We ran r2SCAN+rVV10 on a (010)-oriented GeSb3O6 surface (P21, #4) (remark: perhaps lowered by a distortion) and found that its surface energy σ is 0.33 J/m^2.